We ran HSE06//r2SCAN+rVV10 on GaN(10-10) with NH2 singly capping each uppermost Ga and H singly capping each uppermost N, 6.1 NH2 per nm² of which are substituted by Br (0.99 nm² cell) and found that its highest occupied level of the slab's upper half (relative to vacuum) is -6.76 eV and its lowest unoccupied level of the slab's upper half (relative to vacuum) is -4.28 eV.